{"formula": "La1 N2 Zr2", "sg": "Immm", "case": "neutral N vacancy, N-rich", "xc": "DFT-r2SCAN", "formation energy E_f [eV]": 4.43}
{"formula": "Au1 La3 N1", "sg": "Pnma", "case": "neutral N vacancy, N-rich", "xc": "DFT-r2SCAN", "formation energy E_f [eV]": 3.54}
{"formula": "Mg1 N2 Sn1", "sg": "Pna21", "case": "neutral N vacancy, N-rich", "xc": "DFT-r2SCAN", "formation energy E_f [eV]": 1.90}
{"formula": "Cu4 Ga4 Hf3", "sg": "Immm", "case": "neutral Hf vacancy, Hf-rich", "xc": "DFT-r2SCAN", "formation energy E_f [eV]": 3.20}
{"formula": "ordered Cd0.75Zn0.25Te", "sg": "I-42m", "case": "neutral Zn vacancy, Zn-rich", "xc": "r²SCAN+rVV10", "formation energy E_f [eV]": 2.65}
{"formula": "Pd2 Zn1", "sg": "Pnma", "case": "neutral Pd vacancy, Pd-rich", "xc": "DFT-r2SCAN", "formation energy E_f [eV]": 1.28}
{"formula": "Ga9 Ho2 Ru3", "sg": "Cmcm", "case": "neutral Ga vacancy, Ga-rich", "xc": "DFT-r2SCAN", "formation energy E_f [eV]": 1.88}
{"formula": "CaNiRuGe2", "sg": "I-4m2", "case": "neutral Ru vacancy, Ru-rich", "xc": "DFT-r2SCAN", "formation energy E_f [eV]": 0.83}
{"formula": "ScMo2O6", "sg": "P21/c", "case": "neutral O vacancy, O-rich", "xc": "DFT-r2SCAN", "formation energy E_f [eV]": 4.07}
{"formula": "Ir2 Mn1 Ti1", "sg": "P4/mmm", "case": "neutral Mn vacancy, Mn-rich", "xc": "DFT-r2SCAN", "formation energy E_f [eV]": 2.78}
{"formula": "S1 Sb1 Sc2", "sg": "Pnma", "case": "neutral S vacancy, S-rich", "xc": "DFT-r2SCAN", "formation energy E_f [eV]": 4.88}
{"formula": "Ge3 Se2 Te1", "sg": "P3m1", "case": "neutral Se vacancy, Se-rich", "xc": "r²SCAN+rVV10", "formation energy E_f [eV]": 2.47}
{"formula": "Ru3 Si1 V2", "sg": "Cmmm", "case": "neutral vanadium vacancy, V-rich", "xc": "DFT-r2SCAN", "formation energy E_f [eV]": 0.89}
{"formula": "ordered AgInTe0.5Se1.5", "sg": "C2", "case": "neutral Ag vacancy, Ag-rich", "xc": "r²SCAN+rVV10", "formation energy E_f [eV]": 0.57}
{"formula": "Rh4 Sb3 Sn1 Ti4", "sg": "P-43m", "case": "neutral Sb vacancy, Sb-rich", "xc": "DFT-r2SCAN", "formation energy E_f [eV]": 4.43}
{"formula": "Li4Cu3Ni3Te2O16", "sg": "C2", "case": "neutral O vacancy, O-rich", "xc": "DFT-r2SCAN", "formation energy E_f [eV]": 1.07}
{"formula": "Cu1 Hf4 N3", "sg": "R-3m", "case": "neutral N vacancy, N-rich", "xc": "DFT-r2SCAN", "formation energy E_f [eV]": 3.63}
{"formula": "RbYTe2", "sg": "P63/mmc", "case": "neutral Te vacancy, Te-rich", "xc": "r²SCAN+rVV10", "formation energy E_f [eV]": 4.48}
{"formula": "RbNd2CuS4", "sg": "Cmcm", "case": "neutral S vacancy, S-rich", "xc": "r²SCAN+rVV10", "formation energy E_f [eV]": 4.07}
{"formula": "Li4FeNbW2O12", "sg": "P1", "case": "neutral O vacancy, O-rich", "xc": "DFT-r2SCAN", "formation energy E_f [eV]": 3.84}
{"formula": "Ge1 In2 Mg1 N4", "sg": "Pmn21", "case": "neutral Ge vacancy, Ge-rich", "xc": "DFT-r2SCAN", "formation energy E_f [eV]": 6.71}
{"formula": "Ag5 Al5 La2", "sg": "Pmmm", "case": "neutral Al vacancy, Al-rich", "xc": "DFT-r2SCAN", "formation energy E_f [eV]": 1.62}
{"formula": "Hf3 N4 Sc1", "sg": "Pm-3m", "case": "neutral N vacancy, N-rich", "xc": "DFT-r2SCAN", "formation energy E_f [eV]": 3.59}
{"formula": "Bi1 Rb1 S2", "sg": "R-3m", "case": "neutral S vacancy, S-rich", "xc": "r²SCAN+rVV10", "formation energy E_f [eV]": 2.51}
{"formula": "Hf6CN2", "sg": "P-31m", "case": "neutral C vacancy, C-rich", "xc": "DFT-r2SCAN", "formation energy E_f [eV]": 2.28}
{"formula": "C4 Hf1 Nb3", "sg": "Pm-3m", "case": "neutral C vacancy, C-rich", "xc": "DFT-r2SCAN", "formation energy E_f [eV]": -0.04}
{"formula": "Bi1 Li1 Te2", "sg": "R-3m", "case": "neutral Te vacancy, Te-rich", "xc": "r²SCAN+rVV10", "formation energy E_f [eV]": 1.94}
{"formula": "Ag1 Hg1 S1", "sg": "C2/m", "case": "neutral Ag vacancy, Ag-rich", "xc": "DFT-r2SCAN", "formation energy E_f [eV]": 1.24}
{"formula": "Be1 Mg1 N4 Si2", "sg": "I-4", "case": "neutral Si vacancy, Si-rich", "xc": "DFT-r2SCAN", "formation energy E_f [eV]": 9.89}
{"formula": "Gd2 O4 Sr1", "sg": "Pnma", "case": "neutral O vacancy, O-rich", "xc": "DFT-r2SCAN", "formation energy E_f [eV]": 6.87}
{"formula": "Ge1 Ho3 Si4", "sg": "P-62c", "case": "neutral Ge vacancy, Ge-rich", "xc": "DFT-r2SCAN", "formation energy E_f [eV]": 1.37}
{"formula": "Ge1 Sc1 Te4", "sg": "Cmc21", "case": "neutral Te vacancy, Te-rich", "xc": "r²SCAN+D4", "formation energy E_f [eV]": 0.73}